gaseous WF2(NH2) (name: amidodifluorotungsten) was studied in ωB97M-V//ωB97X-D3(BJ) (remark: not checked against measurements; a ground state's spin is unsure), where its vertical ionization potential equals 7.92 eV, its adiabatic ionisation potential (AIP) equals 7.85 eV, its vertical electron affinity EA_v equals 0.40 eV and its adiabatic electron affinity (EA_a) equals 0.70 eV.